DFT results

Li6NBr3 [Fm-3m]
functional: r²SCAN
mass per unit volume: 2.73 g/cm^3

BaIr2Zn2 [I4/mmm]
functional: r²SCAN
real relative permittivity (n² − k²) at 633 nm: 5.8
imaginary permittivity ε″ at 633 nm: 31